Computed values

| Crystal | Space group | System | Functional | Remark | WF [eV] |
|---|---|---|---|---|---|
| Mn8N (manganese nitride) | - | (111) surface slab, about 8 Å thick | HSE06 | doubtful | 4.43 |
| intermetallic La5PtZn4 | #123 | (110) surface plane, 10.4 Å film | HSE06 | - | 2.88 |
| Hf4ZrS8Te2 | - | Cl substituting for S (site 2 of 4) in a sheet, 1 in 24 | WC | - | 5.06 |
| intermetallic IrRhZnAl | #216 | (110) surface plane, 4.2 Å film | HSE06 | - | 4.79 |
| intermetallic Au5Ag6Zn | #71 | (001) surface plane, 12.0 Å film | HSE06 | - | 4.46 |
| CuZn2Al | - | (100) film, about 9 Å thick (on the ordered crystal's own axes), with Au for the outermost Al | PBEsol | - | 4.81 |
| MgSc2O (magnesium scandium oxide) | #160 | (11-20) surface plane, 9.6 Å film | v2-sregTM | - | 3.30 |
| Sc4TiSb5 | - | (001) film, about 14 Å thick ({100} on the underlying cubic axes), with La for the outermost Sc | HSE06 | - | 4.48 |
| WSb2S | C2/m | (110) surface, 15.6 Å film | r²SCAN+SOC | - | 4.52 |
| LaFeCoB2 (lanthanum iron cobalt boride) | #119 | (100) surface plane, 7.3 Å film | r²SCAN+rVV10 | - | 3.94 |
| intermetallic Sc4Zr5 | #139 | (110) surface plane, 20.2 Å film | HISS | - | 2.88 |
| Y2CuTe | Cmcm | (110) surface, 7.9 Å film | WC | - | 2.55 |
| intermetallic TaNbWMo | - | (110) surface slab, about 9 Å thick, with Cu for the outermost Mo | PBEsol | - | 4.48 |
| ScHf3C2S2 | P3m1 | (11-20) surface, 5.0 Å film | r2SCAN | - | 3.32 |
| intermetallic CaY2Zn2 | - | (100) surface slab, about 12 Å thick (on the ordered crystal's own axes) | r2SCAN | - | 3.56 |
| La5SiTe4 | #87 | (110) surface plane, 14.2 Å film | HSE06 | - | 2.81 |